At the RPBE level, a C dangling bond back-bonded to three Si atoms near the interface of SiO2 on the polar faces of 4H-SiC (model 4) (0.8 Å into the 4H-SiC from interface 2, the C face, (000-1), of 4H-SiC against SiO2, total charge 0, reaction: C• + H2 → C-H + H) (remark: one path at one site in one model; the products have a lower arrangement; the same calculation in HSE06 missed its lab check) shows an E_FS relative to neutral DB + H2(g) of 0.92 eV. At the HSE06 on r2SCAN geometries level, an O atom (bonded to 3 In and 1 Zn; 3.00 Å from the defect) at interstitial H (charge -1; as H on metal; nearest metals In at 1.9 Å, In at 2.0 Å, In at 2.8 Å, In at 3.1 Å and In at 3.4 Å) in amorphous InGaZnO_x (In/Ga/Zn molar ratio 2/2/1) (remark: such values missed their lab check; a learned potential made the glass; usually not the lowest form at this charge) shows a ¹⁷O quadrupole coupling C_Q (eQV_zz/h) of -2.93 MHz. At the DFT-PBEsol level, C in the asymmetric (10 -6 -4 1)/(8 -6 -2 -9) boundary of a 70°-misoriented hcp Ru bicrystal (minimum-energy arrangement found, solute density 3.97 atoms nm⁻²) (remark: not checked against measurements; the solute changed the boundary's structure) shows a segregation energy from its most stable site in bulk Ru, mean per solute atom (negative if bound) of -1.60 eV. At the DFT-r2SCAN level, a silicon–nitrogen divacancy in beta-silicon nitride (space group P6_3/m) (charge state -1, on the N site with 3 Si neighbors at 1.73 Å and the N site with 3 Si neighbors at 1.73–1.74 Å) (remark: the vacancy's electrons may be shared out unevenly) shows a Bader partial charge q on one nitrogen atom lying 1.8 Å from the defect center of -1.50 e, a Bader partial charge q on one silicon atom lying 1.9 Å from the defect center of 3.06 e, a Bader partial charge q on one nitrogen atom lying 2.2 Å from the defect center of -2.28 e, a Bader partial charge q on one silicon atom lying 2.3 Å from the defect center of 3.07 e, a N QTAIM charge (single atom, 2.5 Å from the defect centre, lower-valued of 2 site types there) of -2.29 e and a net Bader charge of one nitrogen atom located 2.5 Å from the center of the defect, for the higher-valued of 2 kinds of site there of -2.23 e. At the ωB97X-D3(BJ) level, gaseous NMe2⁺ (triplet, cation of: dimethylaminyl radical) (remark: a ground state's spin is unsure; the ion is taken intact, though it has a lower isomer) shows a Hirshfeld partial charge of each CH3 moiety of 0.41 e, a N Hirshfeld charge of 0.17 e, a Hirshfeld spin population of each CH3 fragment of 0.31 and a Hirshfeld spin population on the N atom of 1.38. According to LC-ωPBE-D3(BJ)/SMD//B3LYP-D4 with no outer waters and a literature proton hydration energy, the ionization equilibrium [Cr(OH)(H2O)4]⁺ ⇌ H⁺ + [Cr(OH)2(H2O)3] in aqueous media (remark: the same calculation in ωB97M-V/SMD missed its lab check; the method's mean absolute error on like measurements is 4.1 log units) has an acid dissociation exponent at 25 °C of 12.4. At the DFT-HSE06 level, hydrogen in an interstitial position in alpha-calcium fluoride (Δμ_i = 0 for all elements, relative to the elemental phases) (remark: not checked against measurements) shows an energy of defect formation with the Fermi level at the gap centre of 0.98 eV, a stable charge state q at midgap E_F of 1 e, an E_form at the VBM (q = +1) of -3.74 eV and an E_form at the VBM (q = -1) of 8.38 eV. At the LAK on r2SCAN geometries level, an O atom (bonded to 2 In and 1 Ga; to 3 In and 1 Ga without the defect; 3.39 Å from the defect) at interstitial H (charge +1; as a hydroxyl; nearest metals Ga at 2.5 Å, In at 2.7 Å, Zn at 3.0 Å, In at 3.2 Å and Ga at 3.6 Å) in InGaZnO4 quenched into the amorphous state at 270 K ps⁻¹ (remark: such values missed their lab check; a learned potential made the glass; the sign means little, as η is near 1) shows a ¹⁷O quadrupole coupling C_Q (eQV_zz/h) of -4.41 MHz. At the DFT-PBEsol level, Ni diffusion along the Σ5 (310)[001] symmetric tilt grain boundary in fcc Al (remark: the same calculation in r2SCAN missed its lab check) shows a [001] diffusion activation energy, migration plus any defect formation of 0.92 eV, a [1-30] diffusion activation energy, migration plus any defect formation of 1.50 eV, an activation energy in the easiest direction minus the bulk value of -0.71 eV and an effective boundary activation energy with segregation, Q_gb + E_seg, minus the bulk activation energy (lowest-Q direction) of -1.66 eV. At the scalar-relativistic r2SCAN level, a two-atom system of uncharged Cl and I in free space (lowest electronic state found, unrestricted calculation) shows a ⟨S²⟩ value at R = 1.2 Å of 0.00, a ⟨S²⟩ value at R = 1.3 Å of 0.00, a ⟨S²⟩ value at R = 1.4 Å of 0.00, a ⟨S²⟩ value at R = 1.5 Å of 0.00, a ⟨S²⟩ value at R = 1.6 Å of 0.00 and a ⟨S²⟩ value at R = 1.8 Å of 0.00. According to ωB97M-V without VV10//ωB97X-D3(BJ), gaseous ReO2Br (name: bromodioxorhenium) has a molecular dipole moment of 2.40 D. According to B2GP-PLYP-D3(BJ)//ωB97X-D3(BJ), the gas-phase dissociation GaH3(thf) → GaH3 + THF (thf: tetrahydrofuran) (remark: not checked against measurements) has a bond dissociation energy (BDE) at 0 K of 0.76 eV. According to HSE06 + Boltzmann transport with a constant mean free path, divanadium hydride (space group I4_1/amd) (at the r2SCAN equilibrium geometry) (remark: the same calculation in r2SCAN missed its lab check) has an ordinary R_H (B ∥ a, B → 0, 295 K) of 0.729 ×10⁻¹⁰ m³/C, a low-field ordinary Hall coefficient R_H at 295 K for B ∥ c of 2.14 ×10⁻¹⁰ m³/C and a direction-averaged ordinary low-field Hall coefficient R_H at 295 K (negative for electrons) of 1.20 ×10⁻¹⁰ m³/C. According to ωB97X-D3(BJ), gaseous ScCl2 (name: scandium dichloride) has a distance from the scandium centre to a ligand chlorine atom of 2.355 Å and a Cl–Sc–Cl interatomic angle of 179 °. According to r2SCAN+rVV10, the reaction Ru(tmm)(CO)3 → Ru(tmm)(CO)2* + CO* (Ru(tmm)(CO)3 = tricarbonyl(trimethylenemethane)ruthenium) at a full inhibitor layer of butylamine (bound by BuNH2 → C4H10N* + ½ H2; 6.1 per nm²), less one molecule per cell, on Cu(111) (clean surface) (1.48 nm² of surface per supercell) (remark: not checked against measurements; an unconfirmed saddle) has an E_TS relative to the separated reactants of 1.98 eV, an energy barrier with respect to the adsorbed state of 2.51 eV and a shift of the transition-state energy by the inhibitor, inhibited less uninhibited surface, each at its best site of 2.74 eV. According to RPBE//rev-vdW-DF2, the elementary step acac* + NH3* -> Hacac* + NH2* on the Mo(321) surface (Hacac: acetylacetone (enol), acac: acetylacetonate) (remark: not checked against measurements) has a reaction energy for separately adsorbed reactants and products of -0.22 eV. According to RPBE on rescaled r2SCAN geometries, a free-standing 1.56 nm diameter [0001] nanowire of MoP (space group P-6m2) (42 atoms per repeat, as Mo21P21, 300 K, current along the wire) (remark: not checked against measurements; functionals differ widely on its moments; its moments gain little, and may vanish with more k-points; the k-mesh may miscount a channel) has a G_ball of 13.0 G₀, a ballistic conductance per unit cross-sectional area of 0.524 ×10¹⁵ S/m², an area-normalized ballistic conductance relative to bulk of 0.712, a conductivity relative to bulk at the same constant relaxation time of 0.290 and a majority-spin fraction of the ballistic conductance of 42 %. According to rev-vdW-DF2, the sublimation Ga2Br6(s) → Ga2Br6(g) (molecular crystal, space group P21/c, 2 formula units per primitive cell) (remark: this method missed its lab check on differences between like compounds) has a vibrational zero-point energy of the vapour relative to the solid of -1.7 kJ mol⁻¹. According to PBE0-D3(BJ) on r2SCAN+rVV10 geometries, the reaction Si-CH3 + H2 → Si-H + CH4 of one molecule with one Si-CH3 bond in Si30C10O55H30 model of organosilicate glass (SiCOH) with a methyl-to-silicon ratio of 1:3 (at the bond with the lowest TS energy found) (remark: barely checked against measurements; the glass is a bond-switching model; probably about 0.2 eV too low, to judge by coupled cluster on molecules) has a ΔE‡ relative to the molecule's lowest minimum beside the bond of 2.57 eV. According to HSE06//r2SCAN+rVV10, the removal of one surface atom as InF3(g) on fluorinated bixbyite In2O3(111), with 3.4 bridging F per nm², after replacing 3.4 O per nm² by 2 F each (periodic surface cell, 1.78 nm² in area) (remark: not checked against measurements; a rebuilt layer, which a real surface needn't reach; an upper bound) has a minimum removal energy over the sites sampled, any ligands coming from the surface of 3.84 eV. At the RPBE//r2SCAN+rVV10 level, the reaction HfCl3* → HfCl2* + Cl* (further dissociation; following HfCl4 → HfCl3* + Cl*; the grafted Hf is bonded to three O of the surface) on bare wurtzite ZnO(10-10) (1.34 nm² cell) (remark: not checked against measurements) shows a reaction energy (negative = exothermic) of -0.35 eV and a reaction energy for forming the product at the most favorable site found of -1.66 eV. According to CCSD(T)//ωB97X-D3(BJ), gaseous Ru(CO)2(N2) (name: dicarbonyl(dinitrogen)ruthenium) (remark: not checked against measurements) has a first vertical ionization energy of 7.49 eV, an adiabatic ionisation energy of 7.41 eV, a vertical electron affinity (VEA) of 1.21 eV, an adiabatic electron affinity (AEA) of 1.49 eV and a vertical detachment energy of the anion of 1.69 eV. At the r2SCAN+rVV10 level, the reaction BH3(g) → BH2* + H* (dissociative adsorption) at the two atoms of one dimer (bare Si and bare Si) on clean Si(001)-2×1, strained by −3.0% in its plane (2.22 nm² cell) shows a change in activation energy on including ZPE, with the adsorbed state as the initial state of -0.05 eV, a change in the transition-state energy on including ZPE, versus separated reactants of 0.06 eV, a change in zero-point energy on adsorption, before reaction of 0.11 eV and a ZPE correction to the reaction energy, separated reactants → product of 0.07 eV. At the r2SCAN+rVV10 level, a C atom (bonded to 3 H and C) of intact adsorbed acetic acid on bare InP (110) substrate (surface coverage 0.68 nm⁻²) shows a bonded C–H distance of 1.09 Å, an internuclear distance of the carbon-carbon bond of 1.49 Å and a height above the topmost non-hydrogen atom of the adsorbate-free surface of 2.7 Å. According to r2SCAN-D4//ωB97X-D3(BJ), the electron-induced heterolytic cleavage SOF4 → SOF3⁺ + F⁻ in the gas phase (remark: not checked against measurements) has a thermochemical threshold at 0 K of 9.14 eV. At the transition-state theory on HSE06-D3(BJ)//r2SCAN+rVV10 level, the reaction Ta(NMe2)5 → Ta(NMe2)4* + NMe2* (with further changes of bonds; Ta(NMe2)5 = pentakis(dimethylamido)tantalum) on Cu2O(100) with 5.6 bridging OH per nm² (a model of copper's native oxide) (1.43 nm² cell, gas at 10 Pa) (remark: r2SCAN+rVV10 missed its lab check on sticking probabilities; other bonds change too; the product can fall back, so it assumes a further step that takes 1 s; the saddle may be that of another motion; with estimated vibrations) shows a log10 of the net rate per site in s⁻¹ at 150 °C, ignoring competing reactions of 2.9, a log10 of the net rate per site in s⁻¹ at 250 °C, ignoring competing reactions of 1.8, a log10 of the net rate per site in s⁻¹ at 350 °C, ignoring competing reactions of 0.2 and a log10 of the net rate per site in s⁻¹ at 450 °C, ignoring competing reactions of -2.1. At the DD-PBE0 on HSE06 geometries level, Ge on Zr's site in monoclinic ZrO2 (space group P21/c) (charge +1, spin 1/2, about C1 symmetry, nucleus: Zr with 7 O at 2.03 to 2.22 Å, 2.21 Å from the atom with the most spin) shows a quadrupole interaction constant eQV_zz/h for zirconium-91 of -36.4 MHz and a net spin within the atom's Voronoi cell of -0.011 electrons. At the harmonic transition-state theory on rev-vdW-DF2 level, the decomposition of an adsorbed C6 chain to adsorbed CCCC and adsorbed C2 on silicon-terminated NbSi2(10-12) (chain-C6: a chain of bare carbon atoms) (remark: this method missed its lab check on barriers) shows a log10 of the forward rate constant in s⁻¹ at 200 °C of 4.1, a log10 of the forward rate constant in s⁻¹ at 300 °C of 5.8, a log10 of the forward rate constant in s⁻¹ at 400 °C of 7.0 and a log10 k_b (s⁻¹ per site, unit coverages) at 300 °C of 4.9. At the DFT-HSE06 level, an O vacancy with added H near the interface of amorphous SiO2 on amorphous InGaZnO4 (0.8 Å into the amorphous InGaZnO4 from interface 1) (remark: one site in one model; shallow levels aren't counted; the passivant doesn't stay bonded at the defect; includes a wider rearrangement of the stack) shows an equilibrium charge state over the entire bandgap of amorphous InGaZnO4 of 3 e. According to PBE0-D3(BJ)//ωB97X-D3(BJ), the formation of RhH(OH)Cl(PF3)2 from RhCl(PF3)2 and H2O by gas-phase oxidative addition (remark: the same calculation in ωB97M-V missed its lab check on transition metals' reaction enthalpies; a species has a lower, rearranged form) has an enthalpy change of the reaction at 298 K of 22.1 kJ mol⁻¹. According to optB88-vdW//rev-vdW-DF2, the reaction CH2N* → HCN* + H* on Ru/Si-terminated CsCl-type RuSi(110) (remark: not checked against measurements) has a reaction energy for separately adsorbed reactants and products of 1.06 eV. At the HSE06 on r2SCAN geometries level, an O atom (bonded to 2 In and 2 Zn; 3.41 Å from the defect) at an O vacancy holding two H (charge +2; as one H on metal and a hydroxyl; the missing O was bonded to 2 In and 2 Zn; nearest metals Zn at 1.8 Å, Zn at 2.3 Å, In at 2.5 Å, In at 2.6 Å and Zn at 2.8 Å) in non-crystalline In-Zn oxide of metal composition In:Zn = 1:3 (remark: such values missed their lab check; a learned potential made the glass) shows a ¹⁷O quadrupole coupling C_Q (eQV_zz/h) of 2.17 MHz.